Calculated properties

According to PET-OMAD-S (machine-learned potential), VW2Ta3C6 [P-6, hexagonal] (remark: doubtful: the cell and its end members may not have kept one structure) has an energy of mixing from VTaC2 and WTaC2 in the P-6 structure of -5.930 meV/atom.